Simulation summary

Pca2₁ HfO₂ with La on 3.12% and Nb on 3.12% of the cation sites, stress-free, one quasi-random Hf30LaNbO64 cell, uniform polarization reversal with the polar and spacer layers swapping roles | r²SCAN+rVV10 | average displacement of the anions with respect to the cations 0.571 Å | effective charge of an anion over its travel -1.95 e
Mg-doped polar orthorhombic HfO₂ (Pca2₁) with Mg on 6.25% of cation sites and charge-compensating vacancies on 3.12% of O sites, stress-free, one quasi-random Hf30Mg2O62 cell, uniform polarization reversal with oxygen crossing the cation planes, through Pbcm | r²SCAN+rVV10 | average displacement of the anions with respect to the cations 0.737 Å | effective charge of an anion over its travel -2.01 e